Calculated properties

r2SCAN+D4, at 0 K, by one route predicts that Hg3BrF5 (space group Cm) has a P_s of 66.9 μC cm⁻².